With PET-OMat-S (machine-learned potential), we obtain for intermetallic BaMgCu (P4/nmm, no. 129) an elastic constant C<sub>44</sub> of 9.45 GPa, a Poisson's ratio ν<sub>H</sub> in the Hill approximation of 0.285, a polycrystalline P-wave velocity of 2.885 km/s, a polycrystalline transverse sound velocity of 1.581 km/s and an elastic Debye temperature θ<sub>D</sub> of 167.5 K.

With PET-MAD-S 1.6 (machine-learned potential), we obtain for intermetallic Ta<sub>4</sub>NbW<sub>5</sub> (P4/mmm, no. 123) an elastic constant C<sub>44</sub> of 64.19 GPa, a Poisson's ratio ν<sub>H</sub> in the Hill approximation of 0.355, a polycrystalline P-wave velocity of 3.888 km/s, a polycrystalline transverse sound velocity of 1.845 km/s and an elastic Debye temperature θ<sub>D</sub> of 240.9 K.

Calculations on WRu<sub>3</sub>CoSi<sub>5</sub> (tungsten ruthenium cobalt silicide) (P4mm, no. 99) with PET-OMat-S (machine-learned potential) yield an elastic constant C<sub>44</sub> of 83.25 GPa, a Poisson's ratio ν<sub>H</sub> in the Hill approximation of 0.333, a polycrystalline P-wave velocity of 6.172 km/s, a polycrystalline transverse sound velocity of 3.092 km/s and an elastic Debye temperature θ<sub>D</sub> of 443.4 K.

With EAM (force field), we obtain for intermetallic Ag<sub>3</sub>Cu<sub>2</sub> (P4/mmm, no. 123) an elastic constant C<sub>44</sub> of 56.40 GPa, a Poisson's ratio ν<sub>H</sub> in the Hill approximation of 0.365, a polycrystalline P-wave velocity of 4.148 km/s, a polycrystalline transverse sound velocity of 1.913 km/s and an elastic Debye temperature θ<sub>D</sub> of 260.6 K.

Calculations on Fe<sub>3</sub>SnGe (iron tin germanide) (R-3m, no. 166) with r2SCAN (remark: doubtful) yield an elastic constant C<sub>44</sub> of 32.79 GPa, a Poisson's ratio ν<sub>H</sub> in the Hill approximation of 0.288, a polycrystalline P-wave velocity of 4.659 km/s, a polycrystalline transverse sound velocity of 2.542 km/s and an elastic Debye temperature θ<sub>D</sub> of 340.2 K.

With PET-OMat-S (machine-learned potential), we obtain for Ga<sub>3</sub>BN<sub>2</sub>P<sub>2</sub> (P3m1, no. 156) an elastic constant C<sub>44</sub> of 60.05 GPa, a Poisson's ratio ν<sub>H</sub> in the Hill approximation of 0.241, an estimated Vickers hardness (empirical correlation) of 11.29 GPa, a polycrystalline P-wave velocity of 6.888 km/s, a polycrystalline transverse sound velocity of 4.026 km/s and an elastic Debye temperature θ<sub>D</sub> of 552.3 K.

With PET-MAD-S 1.6 (machine-learned potential), we obtain for VTa<sub>2</sub>NbC<sub>4</sub> (vanadium tantalum niobium carbide) (R3m, no. 160) an elastic constant C<sub>44</sub> of 193.3 GPa, a Poisson's ratio ν<sub>H</sub> in the Hill approximation of 0.240, a polycrystalline P-wave velocity of 6.356 km/s, a polycrystalline transverse sound velocity of 3.719 km/s and an elastic Debye temperature θ<sub>D</sub> of 558.5 K.

With PET-OMat-S (machine-learned potential), we obtain for intermetallic MnAu<sub>3</sub> (I4/mmm, no. 139) an elastic constant C<sub>44</sub> of 47.24 GPa, a Poisson's ratio ν<sub>H</sub> in the Hill approximation of 0.406, a polycrystalline P-wave velocity of 3.153 km/s, a polycrystalline transverse sound velocity of 1.257 km/s and an elastic Debye temperature θ<sub>D</sub> of 164.3 K.